Q: What does vdW-DF2 give for RuCpEt(CO)2 adsorbed on Mo(110), with half a layer of O in threefold hollows (2×1) (0.89 intact molecules per nm²)?
A: The shortest bond from adsorbate O to surface Mo is 2.27 Å.